DFT results

1. amorphous In-Ga-Zn-O (In:Ga:Zn = 4:2:3), O atom (neighbours In at 2.03 Å (which has 6 O), In at 2.07 Å (5 O), In at 2.08 Å (5 O)), quenched structure 1, no defects, broadening of 1 eV, energy axis shifted so the ZnO peak matches experiment: r2SCAN with a full core hole (remark: such values missed their lab check; a learned potential made the glass) onset energy of the oxygen K-edge NEXAFS spectrum at the 0.25 Mb level 531.48 eV, O K-edge absorption centroid position in the 528–548 eV window 538.67 eV, O K-edge NEXAFS peak position (1st of 3) 533.1 eV, E_peak (O K-edge XAS, 2nd of 3 peaks) 538.0 eV, energy of the 3rd of 3 absorption maxima at the oxygen K edge 540.2 eV